{"formula": "Y₂CuGaGe₂", "sg": "Imm2, #44", "xc": "r²SCAN with spin-orbit coupling", "mean spin-splitting energy ⟨ΔE⟩ at E_F (r²SCAN) [meV]": 10}
{"formula": "Y₄Ni₃Ge", "sg": "Pm, #6", "xc": "r²SCAN with spin-orbit coupling", "mean spin-splitting energy ⟨ΔE⟩ at E_F (r²SCAN) [meV]": 13}